DFT results

AlZn3 [I4/mmm, No. 139] / OFR2 / density of states N(E) averaged over approximately E_F ± 0.2 eV: 0.290 states/eV per atom / average Fermi velocity: 13.98 10⁵ m/s
PbHf2C MAX phase, (0001) in-plane biaxial strain of +1.5% / HSE06 / density of states N(E) averaged over approximately E_F ± 0.2 eV: 0.319 states/eV per atom / strain energy per atom: 7.900 meV atom⁻¹ / average in-plane stress (tensile positive): 4.553 GPa